At the PET-OMat-S (machine-learned potential) level, B2PSb (P-4m2) (at 6 GPa) shows an atomic volume of 14 A^3/atom.
According to DFT (PBEsol), CdZnS2 (P3m1) has an atomic volume of 22 A^3/atom.
According to PET-OMAD-S (machine-learned potential), CaZnSbF (No. 129) has an atomic volume of 19 A^3/atom.
At the DFT (PBEsol) level, TiCrC$_2$ (No. 166) shows an elastic Debye temperature θ$_D$ of 961.6 K.